[TM] Y6AlSb2 (yttrium aluminum antimonide) in P-62m, neutral C_i, periodic cell with 27 atoms: DOS near EF (about ±0.4 eV) = 1.170 states/eV per atom
[DFT-HSE06] NbMoCu2Al8 intermetallic in P312, neutral V_Cu (next to 9 Al and 3 Mo), periodic cell with 36 atoms: DOS near EF (about ±0.4 eV) = 0.403 states/eV per atom